Calculated properties

Formula	Space group	Case	measured	Method	Remark	Result
tetragonal Cs2SnCl2At2	I4/mmm	Cl-site Br (Br_Cl), 1 out of 10	-	PET-MAD-S 1.6 (machine-learned potential)	-	substitution energy 0.3 eV
triclinic ordered ReS0.5Se0.5Te	P-1	two-dimensional structure, 1 ML	-	HISS	-	ionization energy 5.7 eV
tetragonal GaPSe4	P-42c	Se-site Sb (Sb_Se), 1 out of 32	-	rVV10	-	net spin moment of the cell 1 μB; largest spin moment on one atom 0.143 μB
Ru3PtGa4	R-3m	(10-10) surface, 6.1 Å film	-	r²SCAN	-	work function 4.6 eV
tetragonal CrBr2 (chromium(II) bromide)	P42/mnm	-	CrBr2 (monoclinic, C2/m): formation enthalpy = -302.1 kJ/mol (298 K)	r²SCAN	-	formation energy -1.1 eV/atom
trigonal Zn6S5Se	P31m	(10-10) face, film 17.2 angstroms in thickness	-	LDA	-	electron affinity 4.0 eV
hexagonal Pd5Al3	P63/mcm	neutral Al vacancy (V_Al), 32 atoms per supercell	-	r²SCAN	-	density of states within about 0.4 eV of the Fermi level 0.365 states/eV per atom
WC-type hafnium monosulfide	P-6m2	-	-	MACE-MPA-0 (machine-learned potential)	-	volume 17 Å³/atom
orthorhombic ordered RbO2I0.75Cl0.25	Imm2	-	-	MACE-MPA-0 (machine-learned potential)	-	shear modulus (Hill average) 9.04 GPa; Young's modulus (Hill average) 23.44 GPa; highest zone-centre vibration of the computed cell 756.7 cm⁻¹; energy of mixing from RbO2Cl and RbO2I in the Cmcm structure 18.00 meV/atom; Poisson's ratio (Hill average) 0.297; longitudinal speed of sound in a polycrystal 2.800 km/s
tetragonal Ba4SbSe2Br	I4/mmm	-	-	LC-ωPBE	-	computed widest gap near the Fermi level 5.691 eV; computed gap between filled and empty levels 5.691 eV
monoclinic NaTaBr6	C2/m	two-dimensional structure, 1 ML	-	vdW-DF-cx	doubtful: it includes the strain energy of another functional's geometry	formation energy -1.3 eV/atom
tetragonal ordered LaRu2Al1.5In0.5B	I4mm	-	-	PET-MAD-S 1.6 (machine-learned potential)	-	bulk modulus 118 GPa
orthorhombic HfZrSn	Pnma	-	-	MACE-MPA-0 (machine-learned potential)	without LO-TO splitting	highest zone-center phonon frequency 157 cm-1
monoclinic LiCaGaN2	P21/c	-	-	r²SCAN	-	computed widest gap near the Fermi level 2.797 eV; computed gap between filled and empty levels 2.797 eV
monoclinic Bi5SbS3Te6	Cm	two-dimensional structure, 1 ML	-	rVV10	doubtful	electron affinity 4.7 eV
orthorhombic PtAuGa2	Pmc21	(1 1 0) face, film 9.3 angstroms in thickness	-	PBEsol	-	density of states within about 0.2 eV of the Fermi level 0.343 states/eV per atom